Computed values

Sr2PdPt2 (space group Immm) by r2SCAN -> modulus of the palladium nuclear quadrupole coupling e²Qq/h 112 MHz, highest-frequency Pd NQR line 30.3 MHz
CaSc2MgAu4 (space group R-3m, rhombohedral) by r2SCAN -> modulus of the scandium nuclear quadrupole coupling e²Qq/h 11.9 MHz, highest-frequency Sc NQR line 2.55 MHz, electric field gradient (EFG) Vzz at magnesium nuclei -0.14 ×10²¹ V/m², magnesium electric field gradient (EFG) asymmetry parameter 0.00, modulus of the magnesium nuclear quadrupole coupling e²Qq/h 0.683 MHz, highest-frequency Mg NQR line 0.205 MHz
Na4PuMo4O16 (space group I4_1/a, tetragonal) by r2SCAN+U -> modulus of the molybdenum nuclear quadrupole coupling e²Qq/h 2.12 MHz, highest-frequency Mo NQR line 0.562 MHz
Sc2AsSe (space group P6_3/mmc, hexagonal) by r2SCAN -> modulus of the arsenic nuclear quadrupole coupling e²Qq/h 11.9 MHz, highest-frequency As NQR line 5.95 MHz, electric field gradient (EFG) Vzz at selenium nuclei 0.77 ×10²¹ V/m², selenium electric field gradient (EFG) asymmetry parameter 0.00
Y3GeN (space group Cmcm, orthorhombic) by r2SCAN -> modulus of the nitrogen nuclear quadrupole coupling e²Qq/h 0.335 MHz, highest-frequency N NQR line 0.327 MHz
LaRu4P3 (space group P4/mmm, tetragonal) by r2SCAN -> modulus of the ruthenium nuclear quadrupole coupling e²Qq/h 33.5 MHz, highest-frequency Ru NQR line 9.93 MHz
C14H11ClN2OS (space group P-1, triclinic) by r2SCAN+rVV10 -> modulus of the sulfur nuclear quadrupole coupling e²Qq/h 34.4 MHz, highest-frequency S NQR line 18.9 MHz, electric field gradient (EFG) Vzz at chlorine nuclei 35.3 ×10²¹ V/m², chlorine electric field gradient (EFG) asymmetry parameter 0.10, modulus of the chlorine nuclear quadrupole coupling e²Qq/h 69.8 MHz, highest-frequency Cl NQR line 35.0 MHz
SrRuO3 (space group P2_1/m, monoclinic) by r2SCAN -> modulus of the ruthenium nuclear quadrupole coupling e²Qq/h 47.4 MHz, highest-frequency Ru NQR line 14.1 MHz
Rb2UBr4Cl2 (space group C2/m, monoclinic) by r2SCAN+U -> modulus of the bromine nuclear quadrupole coupling e²Qq/h 59.1 MHz, highest-frequency Br NQR line 30.2 MHz, electric field gradient (EFG) Vzz at chlorine nuclei 3.90 ×10²¹ V/m², chlorine electric field gradient (EFG) asymmetry parameter 0.65, modulus of the chlorine nuclear quadrupole coupling e²Qq/h 7.70 MHz, highest-frequency Cl NQR line 4.11 MHz
K2CrNp2S6 (space group C2/m, monoclinic) by r2SCAN+rVV10 -> modulus of the chromium nuclear quadrupole coupling e²Qq/h 3.70 MHz, highest-frequency Cr NQR line 1.97 MHz
SrNiRhSb2 (space group P4/nmm, tetragonal) by r2SCAN -> modulus of the nickel nuclear quadrupole coupling e²Qq/h 2.11 MHz, highest-frequency Ni NQR line 1.05 MHz, electric field gradient (EFG) Vzz at rhodium nuclei -4.02 ×10²¹ V/m², rhodium electric field gradient (EFG) asymmetry parameter 0.00
Hf2Zn2In (space group P4/mbm, tetragonal) by r2SCAN -> modulus of the zinc nuclear quadrupole coupling e²Qq/h 16.5 MHz, highest-frequency Zn NQR line 4.38 MHz, electric field gradient (EFG) Vzz at indium nuclei 1.60 ×10²¹ V/m², indium electric field gradient (EFG) asymmetry parameter 0.00, modulus of the indium nuclear quadrupole coupling e²Qq/h 29.8 MHz, highest-frequency In NQR line 4.97 MHz
BaLaCu2As2 (space group P-3m1, trigonal) by r2SCAN -> modulus of the lanthanum nuclear quadrupole coupling e²Qq/h 3.23 MHz, highest-frequency La NQR line 0.693 MHz, electric field gradient (EFG) Vzz at copper nuclei 6.79 ×10²¹ V/m², copper electric field gradient (EFG) asymmetry parameter 0.00, modulus of the copper nuclear quadrupole coupling e²Qq/h 36.1 MHz, highest-frequency Cu NQR line 18.1 MHz
(NH4)2CrCl5·H2O (space group Pnma, orthorhombic) by r2SCAN+U+rVV10 -> modulus of the chromium nuclear quadrupole coupling e²Qq/h 7.91 MHz, highest-frequency Cr NQR line 4.15 MHz, electric field gradient (EFG) Vzz at oxygen nuclei -16.0 ×10²¹ V/m², oxygen electric field gradient (EFG) asymmetry parameter 0.53, modulus of the oxygen nuclear quadrupole coupling e²Qq/h 9.91 MHz, highest-frequency O NQR line 2.83 MHz
Sc8CoIn3 (space group P6_3mc, hexagonal) by r2SCAN -> modulus of the indium nuclear quadrupole coupling e²Qq/h 98.4 MHz, highest-frequency In NQR line 15.8 MHz
LaNiPtSb2 (space group P4/nmm) by r2SCAN -> modulus of the nickel nuclear quadrupole coupling e²Qq/h 0.800 MHz, highest-frequency Ni NQR line 0.400 MHz